Calculated properties

Crystal  System  Method  Remark  (+2/+1) charge transition level above the Si VBM [eV]  (+1/0) charge transition level above the Si VBM [eV]
near-interface S_Si in the SiO₂/Si(001) system  4.0 Å into the Si from interface 1  HSE06  one site in one model; this method missed its lab check  0.16  0.90